Computed values

| Compound | Space group | Theory | Remark | Result |
|---|---|---|---|---|
| C2/c V2Se9(110) on I4/mmm SnF4(001) | - | r²SCAN+rVV10 with HSE06 band edges | - | valence band offset Ev(V₂Se₉) − Ev(SnF₄) 4.34 eV; conduction band offset Ec(V₂Se₉) − Ec(SnF₄) 0.333 eV |
| a-Al₂O₃ with a Ti₃W metal gate | - | r2SCAN | a learned potential made the glass | workfunction of the detached gate metal 3.53 eV; work of adhesion Wad for rigid separation 3.78 J/m2 |
| Pmc21 InGaN2(010) [wurtzite (10-10)] on C2/c BiO2(100) | - | r²SCAN+rVV10 with HSE06 band edges | - | valence band offset Ev(InGaN₂) − Ev(BiO₂) 1.01 eV; conduction band offset Ec(InGaN₂) − Ec(BiO₂) 0.292 eV |
| Fm-3m BaO(100) on I-43m Ca4Al6O13(100) | - | r²SCAN+rVV10 with HSE06 band edges | - | valence band offset Ev(BaO) − Ev(Ca₄Al₆O₁₃) 1.69 eV; conduction band offset Ec(BaO) − Ec(Ca₄Al₆O₁₃) -0.684 eV |
| Ge0.9375Sn0.0625/Si on Si0.78125Ge0.21875(001) | - | HSE06 with spin–orbit coupling | - | conduction band offset Ec(Si) − Ec(Ge₀.₉₃₇₅Sn₀.₀₆₂₅) -0.491 eV; valence band offset Ev(Ge₀.₉₃₇₅Sn₀.₀₆₂₅) − Ev(Si) 1.08 eV; calculated band gap of Ge₀.₉₃₇₅Sn₀.₀₆₂₅ 0.387 eV; calculated band gap of Si 0.979 eV |
| Sc5Ti6B10C6 | P3m1 | r²SCAN+rVV10 | - | G-modulus 201 GPa; Young modulus 463 GPa |
| AlSrSiN₃ | Cc, no. 9 | HSE06 | - | calculated direct gap Eg^dir 4.74 eV; calculated band gap with SOC 4.59 eV |
| CrVHf | Imma, no. 74 | r2SCAN | - | average volume per atom 16 A^3/atom |
| Fm3̄m Pt(111)/R3̄ ZnPdF₆(011̄2) stack | - | r²SCAN+rVV10 | - | minimum atom–atom distance between film and substrate 2.12 Å; interfacial dipole energy -2.06 eV |
| Si0.125Ge0.875/Si on Si0.75Ge0.25(001) | - | HSE06 with spin–orbit coupling | - | conduction band offset Ec(Si) − Ec(Si₀.₁₂₅Ge₀.₈₇₅) -0.486 eV; valence band offset Ev(Si₀.₁₂₅Ge₀.₈₇₅) − Ev(Si) 0.792 eV; calculated band gap of Si₀.₁₂₅Ge₀.₈₇₅ 0.654 eV; calculated band gap of Si 0.961 eV |
| Fm3̄m LiCl(100)/Fm3̄m Rb₂PbCl₆(100) heterojunction | - | r²SCAN+rVV10 with HSE06 band edges | - | valence band offset Ev(LiCl) − Ev(Rb₂PbCl₆) -0.436 eV; conduction band offset Ec(LiCl) − Ec(Rb₂PbCl₆) 5.18 eV |
| R3̄m B(101̄1) contacted by Pmmn Cu₃Al(100), lattice match 2 | - | r²SCAN+rVV10 with HSE06 band edges | this method failed a lab check: a barrier's change between two metals on one substrate | electron barrier height 1.36 eV; hole barrier height 0.697 eV |